Calculated properties

r2SCAN+rVV10 predicts that TaSi₂ (101̄0) on top of W₅Si₃ (110) has a work of separation of 4.28 J/m², a shortest distance across of 2.40 Å and a contact potential of -0.78 eV.
r2SCAN+rVV10 predicts that Ta (110) on top of CoGe₂ (201) has a work of separation of 4.14 J/m², a shortest distance across of 2.48 Å and a contact potential of 0.27 eV.
r2SCAN+rVV10 gives Pt₂Ge₃ (100) on top of MgAl₂C₂ (101̄1) (remark: this method failed a lab check: work of separation) a work of separation of 2.15 J/m².
r2SCAN+rVV10 gives AuSn₄ (010) on top of Ti₂O (101̄0) a work of separation of 3.04 J/m², a shortest distance across of 2.53 Å and a contact potential of 0.50 eV.
r2SCAN+rVV10 gives Zr₃AlN (001) on top of CuTe (001) a work of separation of 1.75 J/m², a shortest distance across of 2.87 Å and a contact potential of -1.12 eV.
r2SCAN+rVV10 gives LiGa (100) on top of Sr₃GeO (010) (remark: this method failed a lab check: work of separation) a work of separation of 1.26 J/m².
r2SCAN+rVV10 gives PrMg₂ (111) on top of GdVO₄ (110) (remark: this method failed a lab check: work of separation) a work of separation of 1.80 J/m².
r2SCAN+rVV10 gives Ti₅Si₄ (100) on top of Sc₅Si₃ (0001) a work of separation of 2.95 J/m², a shortest distance across of 2.46 Å and a contact potential of 1.35 eV.
r2SCAN+rVV10 predicts that Ba₃SnO (111) on top of Cu₂HgSiSe₄ (010) (remark: this method failed a lab check: work of separation) has a work of separation of 1.21 J/m².
r2SCAN+rVV10 predicts that Pa-3 MgSe2(100) on Fm-3m PbTe(100) has a work of separation of 0.63 J/m², a shortest distance across of 2.96 Å and an interface dipole of 0.34 eV.
r2SCAN+rVV10 gives SrTl (100) on top of Cr₃Si (100) a work of separation of 2.26 J/m², a shortest distance across of 2.64 Å and a contact potential of -0.10 eV.
r2SCAN+rVV10 gives AlP (110) on top of Si₃Ge (112) [diamond structure (110)], lattice match 2 a work of separation of 1.91 J/m², a shortest distance across of 2.30 Å and an interface dipole of -0.28 eV.
r2SCAN+rVV10 predicts that GaAs (110) on top of Na₂HgO₂ (110) has a work of separation of 0.60 J/m², a shortest distance across of 1.86 Å and an interface dipole of 2.14 eV.
r2SCAN+rVV10 predicts that P-6m2 WC(10-10) on Fm-3m PbSe(100) (remark: this method failed a lab check: work of separation) has a work of separation of 1.06 J/m².
r2SCAN+rVV10 gives GeS (100) on top of Li₂O (111) a work of separation of 0.40 J/m², a shortest distance across of 2.70 Å and an interface dipole of 0.57 eV.
r2SCAN+rVV10 predicts that F-43m GaSb(110) on I41/amd Mg2NF(001) has a work of separation of 0.55 J/m², a shortest distance across of 2.03 Å and an interface dipole of 1.04 eV.